HfNi3 (P63/mmc) by DFT-PBEsol → density of states within about 0.4 eV of the Fermi level 0.385 states/eV per atom